Calculated properties

According to r2SCAN+rVV10, t-HfO2 (remark: doubtful: it includes the strain energy of another functional's geometry) has an energy difference ΔE with respect to the fluorite structure of -29.67 meV atom⁻¹.